First-principles data

Crystal  Symmetry  Method  Bulk modulus [GPa]
CsCaHClF  Pmmm, no. 47  LDA  38